Calculated properties

## thermal ALD of Ni2Si on Ni-terminated δ-Ni2Si(100) (axes b < a < c) from Ni(CH2CHCH2)2, then Si3H8, doses: 10 Pa for 2 s then 100 Pa for 10 s, with 5 s purges
a mean-field microkinetic model on rev-vdW-DF2 (worse than guessing on published processes) results
remark: this model missed its lab check; growth from the precursor alone may be false; the precursor already loosens a ligand as it lands; the model has no sink for the precursor's carbon, so any that stays limits growth; saturation is unsure, as dense layers rebuild the surface; unlimited, CVD-like growth from an endless supply of gas, off the film's composition, with solid C favoured; the amount may depend on the film's assumed reach
net number of Ni atoms deposited per unit area per cycle at 300 °C: 580 atoms/nm²

## thermal ALD of NiSi on Ni/Si-terminated NiSi(010) (axes b < a < c) from Ni(PF<sub>3</sub>)<sub>4</sub>, then SiH<sub>3</sub>CH<sub>3</sub>, doses: 10 Pa for 2 s then 100 Pa for 10 s, with 5 s purges
a mean-field microkinetic model on rev-vdW-DF2 (worse than guessing on published processes) results
remark: this model missed its lab check; saturation is unsure, as dense layers rebuild the surface; no growth of NiSi, with solid C favoured; that may be false, as this functional puts deposition too far uphill
net number of Ni atoms deposited per unit area per cycle at 200 °C: 0.00 atoms/nm²
net number of Si atoms deposited per unit area per cycle at 200 °C: 0.00 atoms/nm²
net number of Ni atoms deposited per unit area per cycle at 300 °C: 0.00 atoms/nm²
net number of Si atoms deposited per unit area per cycle at 300 °C: 0.00 atoms/nm²
net number of Ni atoms deposited per unit area per cycle at 400 °C: 0.00 atoms/nm²
net number of Si atoms deposited per unit area per cycle at 400 °C: 0.00 atoms/nm²